First-principles data

HSE06 run on O vacancy decorated with 2 H atoms near the amorphous HfO2/amorphous InGaZn4O7 interface, 1.0 Å into the amorphous HfO2 from interface 1 (remark: one site in one model; the defect moves or rebonds away from this site; a lower structure may be missing; the passivant doesn't stay bonded at the defect; its depth differs with its charge; not checked against measurements) finished: binding energy (positive if bound) relative to 2 separate atoms of interstitial H 4.7 Å into the amorphous HfO2 (Fermi level at the VBM of amorphous InGaZn4O7) = -1.62 eV, binding energy (positive if bound) relative to 2 separate atoms of interstitial H 4.7 Å into the amorphous HfO2 (Fermi level at mid-gap of amorphous InGaZn4O7) = -1.62 eV, binding energy (positive if bound) relative to 2 separate atoms of interstitial H 4.7 Å into the amorphous HfO2 (Fermi level at the CBM of amorphous InGaZn4O7) = -1.62 eV